First-principles data

Within ωB97X-D3(BJ), gaseous RuH(iPr-amd)(CO)2 (name: dicarbonyl(N,N'-diisopropylacetamidinato)hydridoruthenium) is found to have a central atom–ligand distance d(Ru–H) of 1.540 Å, a minimum Ru–N distance between central atom and ligand of 2.130 Å, a longest centre–ligand distance r_max(Ru–N) of 2.141 Å, a central atom–ligand distance d(Ru–C) of 1.868 Å, a θ(C–Ru–C) of 91 ° and a θ_C-Ru-H of 85 °.